α-cristobalite SiO2(101) slab bearing 4.9 single silanols (≡Si-OH) per square nanometer of surface, band of the bend of OH bonded to Si (mixed with the Si-O stretch of OH bonded to Si; the higher in wavenumber of 2 such; 2 modes per cell) at the reacting site after the step Zn-O-H* + HfCl4 → Zn-O-HfCl3* + HCl (earlier: ZnMe2 binds at O-H and loses Me as CH4, then H2O replaces the grafted group's Me with OH, releasing CH4), in-plane cell area of 1.6 nm²
functional: PBEsol
remark: not checked against measurements; the product may have lower forms
IR intensity per cell with the field normal to the surface: 58 km/mol